First-principles data

Formula, Symmetry, Method, Density-of-states mass of conduction electrons [m_0], Effective density of states in the conduction band at 300 K [per cm³], Spacing of the two lowest CBs [eV], Hole eff. mass [m_0], Hole density-of-states effective mass [m_0], N_V (300 K) [per cm³]
monoclinic NaGeSbO5, No. 15, r2SCAN, 0.38, 5.8e+18, 2.86, 3.2, 3.6, 1.7e+20
K4Al3Si3O12Cl, P-43n, r2SCAN, 0.52, 9.5e+18, 1.57, 12, 9.2, 7e+20
Rb2Hf6O13, C2/m, r2SCAN, 0.62, 1.2e+19, 0.34, 11, 12, 1e+21
monoclinic KSr2AcSe4, No. 10, r²SCAN+rVV10, 0.67, 1.4e+19, 1.42, 1.1, 1.4, 4.2e+19